rev-vdW-DF2 gives the band of the symmetric Si-C stretch of CH3 bonded to Si (mixed with the symmetric Si-O stretch of O bonded to two Si; motion of the slab's own bonds; one mode per cell) at the reacting site after the step O-H* + SiMe3(NC4H8) → O-SiMe2(NC4H8)* + CH4 on SiO2(101) (α-cristobalite, 4.9 single silanols/nm²) (cell area 1.6 nm²) (remark: not checked against measurements; the product may have lower forms; less sure, as it couples to atoms that were held) an infrared band strength per cell for out-of-plane polarisation of 4.3 km/mol.